Simulation summary

Calculations on the (Ca_Ga + Mn_Ga) complex in GaN (charge +1, spin 1, about Cs symmetry, nucleus: Ga with 4 N at 1.88 to 2.08 Å, 3.31 Å from the atom with the most spin, mean of 2 alike) with PBEsol on HSE06 geometries yield a ⁶⁹Ga nuclear quadrupole coupling eQV_zz/h of 30.6 MHz and an integrated spin magnetization in the atom's Voronoi volume of 0.007 electrons.